Simulation summary

[ωB97X-D3(BJ)] pre-reaction complex of the gas-phase ligand exchange HfH3I + SiH4 → HfH4 + SiH3I, singlet spin state: Hf–I distance (bond broken in the reaction) = 2.67 Å, Mayer bond order of the Hf–I bond broken in the reaction = 1.12, Si–H distance (bond broken in the reaction) = 1.51 Å, Mayer bond order of the Si–H bond broken in the reaction = 0.78, Hf–H distance (bond formed in the reaction) = 2.23 Å, Mayer bond order of the new Hf–H bond made by the reaction = 0.15
[ωB97X-D3(BJ)] ligand redistribution HfI4(g) + Al(C2H5)3(g) → Hf(C2H5)I3(g) + Al(C2H5)2I(g): r(Hf–I) of the reacting bond in the first reactant = 2.64 Å, MBO(Hf–I) for the reacting bond in the first reactant = 1.26, atomic charge of Hf in the first reactant from Hirshfeld population analysis = 0.39 e, reacting Al-C bond distance in reactant 2 = 1.96 Å, Mayer bond order of the reacting Al-C bond in the second reactant = 1.03, q_Hirshfeld(Al) in reactant 2 = 0.57 e
[ωB97X-D3(BJ)] product-side complex on the gas-phase ligand-exchange pathway from HfI4 + In(CH3)3 to Hf(CH3)I3 + In(CH3)2I, singlet spin state: Hf–I distance (bond broken in the reaction) = 2.87 Å, Mayer bond order of the Hf–I bond broken in the reaction = 0.68, In–C distance (bond broken in the reaction) = 4.53 Å, Mayer bond order of the In–C bond broken in the reaction = 0.00, Hf–C distance (bond formed in the reaction) = 2.16 Å, Mayer bond order of the new Hf–C bond made by the reaction = 1.21